DFT results

Interstitial Pt in β-Si3N4 (P63/m) was studied in r²SCAN (remark: this charge state isn't settled), where its Bader charge on Pt for defect charge state q = +2 equals 0.60 e.
Within r²SCAN, Pt in an interstitial position in O2Zr (No. 29) (remark: the guest may have taken a host atom's site; this charge state isn't settled) is found to have a Bader charge on Pt for defect charge state q = -2 of -0.85 e.
Pt in an interstitial position in GaInO4Zn (No. 160) was studied in r²SCAN, where its Bader charge on Pt for defect charge state q = +4 equals 1.40 e and its Bader charge on Pt for defect charge state q = +2 equals 0.73 e.
Pt in an interstitial position in beta-Ga2O3 was studied in r²SCAN (remark: this charge state isn't settled), where its Bader charge on Pt for defect charge state q = +5 equals 1.87 e, its Bader charge on Pt for defect charge state q = +4 equals 1.66 e, its Bader charge on Pt for defect charge state q = +2 equals 0.71 e and its Bader charge on Pt for defect charge state q = 0 equals -0.12 e.
Within r²SCAN, a Pt atom occupying a Ga lattice site in cubic AsGa is found to have a Bader charge on Pt for defect charge state q = 0 of -0.38 e and a Bader charge on Pt for defect charge state q = -2 of -0.51 e.
Within r²SCAN, a Pt atom occupying a C lattice site in 4H-CSi (No. 186) (Wyckoff 2a site, 4-fold coordinated by Si, mean neighbour distance 1.89 Å) is found to have a Bader charge on Pt for defect charge state q = +2 of -1.71 e, a Bader charge on Pt for defect charge state q = +1 of -1.91 e and a Bader charge on Pt for defect charge state q = 0 of -1.89 e.